First-principles data

Task: estimate the DD-PBE0 on HSE06 geometries result for Ni on Y's site in cubic Y2O3 (Ia-3) (charge -1, spin 1, on the Y site with 6 O at a mean 2.28 Å, about S6 symmetry, nucleus: Ni with 6 O at 2.24 Å, part of the defect and with the most spin) (remark: transition-metal guests' couplings missed their lab check; the orbital term is left out, and may be large).
Answer: axial ⁶¹Ni hyperfine coupling b (A∥ = a + 2b) 8.43 MHz

Q: What does DD-PBE0 on HSE06 geometries give for Ni at the La position (Ni<sub>La</sub>) in hexagonal lanthanum(III) oxide (P-3m1) (charge +1, spin 2, about Cs symmetry, nucleus: Ni with 4 O at 1.86 to 1.93 Å, part of the defect and with the most spin) (remark: transition-metal guests' couplings missed their lab check; a lower, rearranged state exists; the orbital term is left out, and may be large)?
A: The axial ⁶¹Ni hyperfine coupling b (A∥ = a + 2b) is 14.7 MHz.

Q: What does PBEsol on HSE06 geometries give for Ni on Sn's site in rutile SnO2 (P42/mnm) (charge -1, spin 3/2, about D2h symmetry, nucleus: Ni with 6 O at 2.00 to 2.03 Å, part of the defect and with the most spin) (remark: transition-metal guests' couplings missed their lab check; the ground state is unsure; the orbital term is left out, and may be large)?
A: The axial ⁶¹Ni hyperfine coupling b (A∥ = a + 2b) is 13.3 MHz.